DFT results

## As1 I1 Te1 [C2/m]
HSE06+D3 results
ρ_calc: 5.700 g/cm3
average distance from each atom to its closest neighbor: 2.767 Å
a-axis lattice constant: 14.07 Å
b: 4.037 Å
lattice constant c: 9.126 Å
lattice angle β of the conventional cell: 132.2 °

## AgSe [I4/m], +1.2% uniaxial strain along [001]
PET-OMAD-S (machine-learned potential) results
volume: 23.5 Å^3/atom

## Ir3 Ru3 V2 [R-3m], strained +5.4% in shear between [0001] and [11-20]
HSE06 results
total energy per atom referenced to zero strain: 19.69 meV/atom
σ_shear: 9.146 GPa

## Ga7 N5 P2 [I-4m2], uniaxially strained by -1% along [001]
PBEsol results
calculated Eg: 0.00 eV

## Nb2 O5 [Pmma], biaxial ε∥ = +2%, (001) plane
r2SCAN results
directionally averaged hole effective mass (harmonic mean): 1.819 m_e
mean in-plane stress (negative in compression): 8.272 GPa

## As4 Au2 Sr3 Zn2 [P-3m1]
r2SCAN results
ΔEf: -0.94 eV atom⁻¹

## Al1 Ga1 S4 Sr1 [P4/nbm]
PBEsol results
directionally averaged hole effective mass (harmonic mean): 0.871 m_e
G_VRH: 23.84 GPa
E_VRH: 59.33 GPa
elastic tensor component C11: 64.02 GPa
elastic tensor component C12: 20.61 GPa

## Au1 F1 Se1 Sr1 [P4/nmm]
LC-ωPBE results
calculated Eg: 6.15 eV

## Nb3 V1 [Cmcm], uniaxially strained by -1% along [001]
r2SCAN results
longest V bond length in the first coordination shell: 3.322 Å
average transverse strain: 0.377 %

## Al5 B2 P7 [R3m], at 8 GPa
r2SCAN results
electron effective mass: 0.37 m_e

## Bi1 Cu1 S2 [I-42d]
HSE06 results
calculated smallest direct gap: 1.127 eV
observed: Bi1 Cu1 S2 (Pnma): band gap 1.65 eV (approximate value)

## AgZn2InSe4 [Pm]
HSE06 results
calculated Eg: 0.57 eV

## Ag1 Co1 Cu6 [P2/m]
HSE06 results
net spin moment: 0.28 μB per atom

## Al1 Os8 [I4/mmm]
optB88-vdW results
density of states N(E) averaged over approximately EF ± 0.2 eV: 1.142 states/eV per atom

## Al1 Fe1 Sn1 [I4mm], biaxial ε∥ = +2.25%, (001) plane
PBEsol results
density of states N(E) averaged over approximately EF ± 0.2 eV: 0.202 states/eV per atom
average electron speed at the Fermi level: 5.699 10⁵ m/s
spin polarisation near the Fermi level: 89.24 %
largest single-site spin moment (m_max): 1.196 Bohr magnetons
magnetocrystalline anisotropy energy (MAE, easy axis positive): 0.038 meV/atom
MCA energy density (+ easy axis, − easy plane): 0.391 MJ/m³

## Co5 Fe7 Ni1 Pt1 [P4mm]
PBEsol results
volume: 11.3 Å^3/atom

## CaAu4In2 [I4/mmm], -2% biaxial strain in the (100) plane
PBEsol results
volume: 19.8 Å^3/atom

## CaLa2ZrO6 [R-3]
r2SCAN results
volume: 14.9 Å^3/atom

## Ge5 Se7 [C2/m]
PET-OMat-S (machine-learned potential) results
remark: doubtful: it relaxed to a cell whose proportions differ from the given one's by over 8%
volume: 25.0 Å^3/atom

## C2H4O2SSe [Pc], at 1.5 GPa
r2SCAN+D3(BJ) results
longest O bond length in the first coordination shell: 1.448 Å
relative volume change: -7.303 %

## Nb2Ni2GeSi [Pmc21]
PET-OMat-S (machine-learned potential) results
ΔEf: -0.61 eV atom⁻¹

## Mg1 O3 Zn2 [P-3m1]
HSE06 results
volume: 9.7 Å^3/atom

## Zr3PdSi3 [C2/m]
vdW-DF2 results
density of states N(E) averaged over approximately EF ± 0.4 eV: 0.466 states/eV per atom

## ordered In0.25Al0.75Sb0.5As0.5 [R3m], ε_biax = -2.25% in the (0001) plane, all other strains zero
r2SCAN results
total energy per atom referenced to zero strain: 13.08 meV/atom
mean in-plane stress (negative in compression): -3.557 GPa